Simulation summary

compound & space group & case & functional & remark & result \\
\hline
NiPt & R-3m & (11-20) surface, 9.5 Å film & DFT-PBE & - & ⟨dNN⟩ 2.563 Å; film thickness (nucleus to nucleus) 8.006 Å; shortest interatomic contact 2.489 Å \\
MoSe3TeW & P3m1 & neutral Se-on-W antisite defect (Se_W) (next to 6 Se), 36-atom cell, from the pure elements & DFT (LDA) & doubtful: it includes the strain energy of another functional's geometry & E_form 4.3 eV \\
Pt2SeSTe2 & - & sheet & DFT (r2SCAN) & - & calculated Eg 1.1 eV \\
Cd3SeTe2 & Imm2 & (010) surface, 6.7 Å film & LAK & - & ionization potential (IP) 5.6 eV \\
HfN2Ti(010) & Pmmn & 8.8 Å film & rev-vdW-DF2 & doubtful: it includes the strain energy of another functional's geometry & surface energy 1.9 J/m² \\
HfS4Zr & P-3m1 & Sb dopant on a S site (Sb_S) (next to 3 Hf), 1 in 16 & AM05 & doubtful: the moment doesn't fit the electron count, so bands are partly filled on this k-mesh & cell spin magnetic moment 0.544 μB; largest local spin magnetic moment μ_spin 0.152 μB \\
InLuNiZn(110) & F-43m & 9.1 Å film & WC & doubtful: it includes the strain energy of another functional's geometry & surface energy 1.2 J/m² \\
SeTeZn2(11-20) & R3m & 8.3 Å film & DFT-PBE & - & conduction band minimum below the vacuum level 3.7 eV \\
3C-CSi(110) & - & 4.6 Å film, hydrogen-capped & DFT-PBE & doubtful: it includes the strain energy of another functional's geometry & surface formation energy with respect to the bulk and H2 molecules -0.160 J/m² \\
AlAs4GaIn4Sb2 & C2 & - & PET-MAD-S 1.6+D3(BJ) (machine-learned potential) & - & Voigt–Reuss–Hill shear modulus 26.14 GPa; VRH Young's modulus 67.72 GPa; Γ-point frequency of the computational cell's topmost phonon branch 318.3 cm^-1; energy relative to the composition-weighted average of In2AlAs2Sb and In2GaAs2Sb in their Imm2 forms 0.968 meV atom⁻¹ \\
Bi2O2Se & I4/mmm & (101) surface, 11.1 Å film & PBE+D3(BJ) & doubtful: it includes the strain energy of another functional's geometry & surface energy 0.7 J/m² \\
Hf2SSe2Te & P3m1 & neutral vacancy on the Se sublattice (V_Se) (site 1 of 2), 24-atom cell & r2SCAN+D3(BJ) & doubtful & density of states within about 0.4 eV of the Fermi energy 0.304 states/eV per atom \\